Formula	System	Theory	Remark	⁷¹Ga quadrupolar coupling constant C_Q [MHz]
a-InGaZnO<sub>4</sub>	Ga atom (bonded to 4 O at 1.83 to 1.87 Å), pristine structure from quench run 1	r²SCAN with semicore states	such values missed their lab check; a learned potential made the glass	-8.0